Simulation summary

Q: What does DFT-r2SCAN give for tetragonal CaCo4Sn4Ge2 (space group I-42m, #121)?
A: The resistivity–mean free path product along the worst axis is 37.4 ×10⁻¹⁶ Ω m² and the charge-current spin polarization Pj is 17 %.

Task: estimate the r²SCAN+rVV10 result for orthorhombic RbPdPaS3 (space group Cmcm, #63).
Answer: electron effective mass m* 10.00 mₑ

Q: What does DFT-r2SCAN give for orthorhombic Ti6Fe5Ni (space group Cmmm, #65)?
A: The Ti 3d PDOS at EF (states/eV/Ti atom) is 0.36, the Fe 3d PDOS at EF (states/eV/Fe atom) is 0.44 and the Ni 3d PDOS at EF (states/eV/Ni atom) is 0.30.

Task: estimate the r²SCAN+rVV10 result for triclinic C8H24Ge2InP (space group P-1, #2).
Answer: main component Vzz of the EFG tensor at In -26.0 ×10²¹ V/m², EFG asymmetry (In) 0.85, abs(CQ) for In 485 MHz, In NQR frequency ν_NQR (highest line) 75.9 MHz, main component Vzz of the EFG tensor at P -3.94 ×10²¹ V/m² and EFG asymmetry (P) 0.90